Computed values

We ran DFT (PBEsol) on Y2Ru3Ni (R-3m) (on the lattice of Sc2Ru3Ni) and found that its resistivity from phonons at 300 K (in the basal plane) is 19.76 μΩ cm, its resistivity from phonons at 300 K (along c) is 78.58 μΩ cm, its electron-phonon coupling constant λ is 0.344 and its electrons' mean free path at 300 K is 7.512 nm.

When ordered Ga0.5In0.5S (R3m, no. 160) is calculated with MACE-MPA-0 (machine-learned potential) (remark: without LO-TO splitting), the highest zone-center phonon is 293 cm⁻¹.

When In1 Sc1 Se3 Zn1 (Cmcm, no. 63) (biaxially strained by +2% in the (010) plane) is calculated with OFR2, the energy relative to the unstrained cell is 5.081 meV/atom and the mean in-plane stress, positive in tension is 1.659 GPa.

When Au1 Ga1 Hg1 Y1 (F-43m, no. 216) is calculated with hybrid DFT (HSE06), the calculated band gap is 0.00 eV.